First-principles data

1. CoBiSeO₆ (space group P3̄1c): r2SCAN+U shifted to the HSE06 gap no(589 nm) 2.43, real part of the refractive index for E ∥ c at 589 nm 2.38
2. Mg4AgAu15 (space group P4/mmm): r2SCAN meta-GGA ρλ product along the least favorable axis 11.0 ×10⁻¹⁶ Ω m²